ordered Sn0.1875Si0.125Ge0.6875 (Pm) / r²SCAN / E_form: 0.07 eV/atom
IrCoPd2As2 (Pmn21) / LAK (remark: doubtful: it includes the strain energy of another functional's geometry) / E_form: -0.20 eV/atom
In3Ga9TeSe2S9 (P31m) / r2SCAN+rVV10 (remark: doubtful: it includes the strain energy of another functional's geometry) / E_form: -0.72 eV/atom
Mo2WSe3Te3 (Cm) / PET-OMat-S+D3(BJ) (machine-learned potential) / E_form: -0.40 eV/atom
Hg2ZnTe3 (Imm2) / revPBE+D3(BJ) (remark: doubtful: it includes the strain energy of another functional's geometry) / E_form: -0.13 eV/atom
Mg5Al2Zn (Amm2) / SevenNet-l3i5 (machine-learned potential) / E_form: 0.00 eV/atom
ordered Hf0.4Zr0.2Ti0.4N (I4/mmm) / PET-OMat-S (machine-learned potential) / E_form: -1.77 eV/atom
FeBiI (Pmn21) / PBEsol / E_form: 0.08 eV/atom
Hf2SiGeO8 (C222) / SevenNet-l3i5 (machine-learned potential) / E_form: -2.68 eV/atom
MgAl4 (P-1) / PET-OMAD-S (machine-learned potential) (remark: doubtful) / E_form: 0.02 eV/atom
ordered Hf0.5Zr0.5Br3Cl (P1) / r²SCAN (remark: doubtful: it includes the strain energy of another functional's geometry) / E_form: -1.85 eV/atom
Ga3B2As4Sb (R3m) / PBE / E_form: 0.08 eV/atom
GeHfSiO6 (P2) / MACE-MPA-0 (machine-learned potential) / E_form: -2.72 eV/atom
CuAl (R-3m) / LDA (remark: doubtful: it includes the strain energy of another functional's geometry) / E_form: -0.11 eV/atom; vs experimental value: CuAl (η2, C2/m): formation enthalpy = -39.9 kJ/mol
Hf2Te3S3 (Pm), sheet, 1 layer / LDA (remark: doubtful: it includes the strain energy of another functional's geometry) / E_form: -0.90 eV/atom
WMoS4 (Cm) / PBE (remark: doubtful: it includes the strain energy of another functional's geometry) / E_form: -0.88 eV/atom
NbWS3Se (P3m1) / r²SCAN (remark: doubtful: it includes the strain energy of another functional's geometry) / E_form: -0.98 eV/atom
Zr2VW3Si3 (Amm2) / PET-OMat-S (machine-learned potential) / E_form: -0.43 eV/atom
RhCu (P-6m2) / SevenNet-0 (machine-learned potential) / E_form: 0.07 eV/atom
VMoNi4 (C2/m) / PBE / E_form: -0.17 eV/atom
W2MoS3Se3 (Cm) / PBE+D3(BJ) / E_form: -0.77 eV/atom
MgCdAl4S8 (F-43m) / LAK (remark: doubtful: it includes the strain energy of another functional's geometry) / E_form: -1.27 eV/atom
SiO2 (Pna21) / PBE / E_form: -2.70 eV/atom; vs experimental value: SiO2 (alpha, P3121): formation enthalpy = -910.94 kJ/mol (298 K)
Ti5CoIn2N2 (I4/mmm) / PBEsol (remark: not the ground state) / E_form: -0.85 eV/atom